First-principles data

[r2SCAN on HSE06 geometries] wurtzite GaN [P63mc], Mn on Ga's site next to a vacancy of N, charge -1, spin 2, about C1 symmetry, nucleus: Ga with 3 N at 1.96 to 2.00 Å, 2.82 Å from the atom with the most spin (remark: may be spin-contaminated; the isotropic part lacks core polarization; in a test radical the isotropic part was over 25% off the all-electron value): isotropic ⁶⁹Ga hyperfine coupling a = -72.3 MHz, axial ⁶⁹Ga hyperfine coupling b (A∥ = a + 2b) = -3.11 MHz